Calculated properties

r²SCAN predicts that As_Si–Cl_i in diamond cubic silicon (total magnetization (μB): 0 for q = +2, 1 for q = +1) (remark: one charge is never the lowest (negative U); the pair isn't bound at some charges; such energies were too low in their lab check) has a vertical optical emission energy, conduction band to defect, charge +2 before capture of 0.34 eV, a vertical optical ionization energy, electron to the conduction band, initial charge state +1 of 0.67 eV, a vertical emission energy for recombination of a valence band hole with the defect in charge state +1 of 0.10 eV and a vertical hole photoionization energy of the defect in charge state +2 of 0.44 eV. r²SCAN predicts that Ge_Al–V_O in α-alumina in R-3c, rhombohedral (overall spin moment 0 μB when the defect charge is +3, 1 μB when it is +2, metastable arrangement when it is +2) (remark: one charge is never the lowest (negative U); the pair isn't bound at some charges; such energies were too low in their lab check) has a vertical optical emission energy, conduction band to defect, charge +3 before capture of 3.64 eV, a vertical optical ionization energy, electron to the conduction band, initial charge state +2 of 6.77 eV, a vertical emission energy for recombination of a valence band hole with the defect in charge state +2 of 0.38 eV and a vertical hole photoionization energy of the defect in charge state +3 of 3.51 eV. HISS gives V_Ga–H_i in beta-gallium oxide (at the Ga site with 4 O neighbors (average distance 1.84 Å), spin moment 1 μB in the -1 charge state and 0 μB in the -2 charge state, with the -1 charge state in a metastable structure) (remark: the host also self-traps holes; such values missed their lab check) a vertical emission energy for recombination of a valence band hole with the defect in charge state -2 of 0.72 eV and a vertical hole photoionization energy of the defect in charge state -1 of 3.69 eV. HSE gives W_Hf–V_O in monoclinic hafnium oxide in P21/c, monoclinic (oxygen site having 3 hafnium neighbours, mean distance 2.08 Å, excess of spin-up over spin-down worth 3 μB at charge -1 and 2 μB at charge -2) (remark: the spin is unsure; the host also self-traps holes; such energies were too low in their lab check) a vertical emission energy for recombination of a valence band hole with the defect in charge state -2 of 3.90 eV. r²SCAN predicts that As_Si–Cl_C in 4H-silicon carbide in P63mc, hexagonal (hk configuration, Si(h) and C(k) sites, total magnetic moment 1 μ_B for q = +3 and 0 μ_B for q = +2) (remark: the pair isn't bound at some charges; such energies were too low in their lab check) has a vertical optical emission energy, conduction band to defect, charge +3 before capture of 1.61 eV and a vertical hole photoionization energy of the defect in charge state +3 of 0.99 eV. r²SCAN predicts that N_O in ordered Hf0.5Zr0.5O2 in Pc, monoclinic (O position, neighbour shell 2 Hf + 2 Zr averaging 2.19 Å, spin moment 1 μB at q = 0, 0 μB at q = -1, metastable at q = 0) (remark: one charge is never the lowest (negative U); such energies were too low in their lab check) has a vertical optical emission energy, conduction band to defect, charge 0 before capture of 2.45 eV. DD-r2SCAN gives O_C–V_C in C (carbon) in Fd-3m, cubic (total magnetization (μB): 1 for q = +1, 2 for q = 0) (remark: may be a broken-symmetry spin state; such values missed their lab check) a vertical optical emission energy, conduction band to defect, charge +1 before capture of 3.57 eV, a vertical optical ionization energy, electron to the conduction band, initial charge state 0 of 3.80 eV, a vertical emission energy for recombination of a valence band hole with the defect in charge state 0 of 1.79 eV and a vertical hole photoionization energy of the defect in charge state +1 of 2.01 eV. HSE gives Ru_In in bixbyite indium oxide (indium site having 6 oxygen neighbours, mean distance 2.18 Å, excess of spin-up over spin-down worth 2 μB at charge +1 and 1 μB at charge 0) (remark: the host also self-traps holes; such energies were too low in their lab check) a vertical emission energy for recombination of a valence band hole with the defect in charge state 0 of 1.74 eV.